PBEsol at r2SCAN's lattice predicts that a complex of a B dopant on a Si site and an Al dopant on a Si site in zinc-blende SiC (3C, q = 0, Cs symmetry) has a mean distance from B to 3 C neighbours (for the defect's B) of 1.670 Å.